Calculated properties

tetragonal Sr₂ScAg₃ (P4/mmm) by HSE → lowest zone-center optical phonon frequency (negative if imaginary) 47.34 cm⁻¹
hexagonal In₃V₂NiSe₆ (P6̄2m) by LDA (remark: doubtful) → formation energy -0.38 eV per atom